DFT results

Formula & Symmetry & Case & Theory & Result \\
\hline
ordered In0.625Ga0.375Te & I4/mmm, #139 & neutral gallium on the tellurium site (next to 1 Ga and 5 In), 32-atom supercell & BLYP & density of states within about 0.4 eV of the Fermi energy 0.399 states/eV per atom \\
Zr6In2N & Fm-3m & P substituting for N, 1 in 4 & HSE12s & density of states within about 0.4 eV of the Fermi energy 0.762 states/eV per atom \\
uranium iridium boride UIr3B2 & P6/mmm, #191 & iron replacing iridium, site fraction 1/18 & r2SCAN & density of states within about 0.4 eV of the Fermi energy 0.621 states/eV per atom; spin polarization ratio near the Fermi energy 51.95 %; net spin magnetic moment per cell 13.29 Bohr magnetons; maximum local spin moment 2.227 Bohr magnetons \\
titanium palladium antimonide Ti6PdSb & Pm-3, #200 & - & HSE06 & density of states within about 0.4 eV of the Fermi energy 0.691 states/eV per atom; polycrystalline shear modulus in the Voigt-Reuss-Hill approximation 68.87 GPa; Hill-averaged Young's modulus 177.4 GPa; c11 243.8 GPa; c12 87.25 GPa; c44 63.22 GPa \\
La3Cu & P4/mmm & - & PBEsol & density of states within about 0.4 eV of the Fermi energy 1.270 states/eV per atom \\
Hf3Co4Ge2Si2 & Immm, #71 & neutral germanium vacancy, 33-atom supercell & PBEsol & density of states within about 0.4 eV of the Fermi energy 0.688 states/eV per atom \\
intermetallic TaW4 & I4/m, #87 & - & PBEsol & density of states within about 0.4 eV of the Fermi energy 0.386 states/eV per atom \\
calcium cobalt arsenide CaCo4As2 & P4_2/mnm, #136 & - & HSE06 & density of states within about 0.4 eV of the Fermi energy 0.384 states/eV per atom; spin polarization ratio near the Fermi energy -42.64 % \\